| crystal | symmetry | functional | bulk modulus K [GPa] |
|---|---|---|---|
| GaZn2Sr4 | #166 | DFT (r2SCAN) | 22 |
| In2Ni3Ti2 | #166 | DFT (r2SCAN) | 124 |
| C24H32Br2N4O6 | #2 | r²SCAN+rVV10 | 13 |
| Cu2SeS | P-4m2 | DFT (r2SCAN) | 85 |
| LiBH4·H2O | #14 | r²SCAN+rVV10 | 14 |
| lithium hypomanganate | #31 | r²SCAN+U | 70 |
| Ti3SbS8 | R-3m | r²SCAN+rVV10 | 38 |
| Al2RhV2 | #139 | DFT (r2SCAN) | 179 |
| CaBr2·6H2O | #150 | r²SCAN+rVV10 | 26 |
| Rh5CrMg2B2 | #127 | DFT (r2SCAN) | 185 |
| Ca6N3H2Br | #164 | DFT (r2SCAN) | 57 |
| C14H8Se2 | #14 | r²SCAN+rVV10 | 11 |